First-principles data

When adsorbed B atom on B-precovered Ir(111), precoverage 21.3 × 10¹⁴ cm⁻² (1.03 nm² cell) is calculated with RPBE//rev-vdW-DF2 (remark: the same calculation in rev-vdW-DF2 missed its lab check on clean surfaces; the search may have missed a lower arrangement of the layer), the formation energy (against BH3(g) and H2(g)) is -0.80 eV and the change in adsorption energy from the clean surface (positive if weaker) is 0.36 eV.